With DFT-r2SCAN, we obtain for Cl trapped at a vacancy of Si in Ni2Si [Pnma] (Cl next to 9 Ni) a vibrational energy ħω of Cl in the fixed host (lowest of three modes) of 19 meV, a vibrational energy ħω of Cl in the fixed host (middle of three modes) of 25 meV and a vibrational energy ħω of Cl in the fixed host (highest of three modes) of 27 meV.